{"compound": "Nb10Ge7", "space_group": "P-31m", "method": "r²SCAN", "formation energy [eV per atom]": -0.5}
{"compound": "MgV2Se4(010) surface", "space_group": "C2/m", "system": "film 5.1 angstroms in thickness", "method": "r²SCAN", "remark": "doubtful: it includes the strain energy of another functional's geometry", "surface energy [J/m²]": 0.3}
{"compound": "CaZnIn(10-10) surface", "space_group": "P-62m", "system": "film 18.8 angstroms in thickness", "method": "vdW-DF2", "density of states within about 0.2 eV of the Fermi level [states/eV per atom]": 0.639}
{"compound": "CaPt3B", "space_group": "P4mm", "method": "HSE06", "remark": "doubtful", "density of states within about 0.4 eV of the Fermi level [states/eV per atom]": 0.300}
{"compound": "ordered Sn0.4Si0.1Ge0.5", "space_group": "Cm", "system": "neutral Si_Ge defect (site 3 of 5), 30-atom cell, chemical potentials of the pure elements", "method": "HSE06", "remark": "doubtful: it includes the strain energy of another functional's geometry", "formation energy [eV]": 0.2}
{"compound": "CeRu2P2", "space_group": "I4/mmm", "system": "neutral V_Ru defect, 25-atom cell, chemical potentials of the pure elements", "method": "MACE-MPA-0 (machine-learned potential)", "formation energy [eV]": 1.5}
{"compound": "Ca5In", "space_group": "P-1", "method": "vdW-DF-cx", "calculated band gap [eV]": 0.0}
{"compound": "LiGaPb2O6", "space_group": "P-31m", "system": "(10-10) surface, 14.0 Å film", "method": "r²SCAN", "surface energy [J/m²]": 1.2}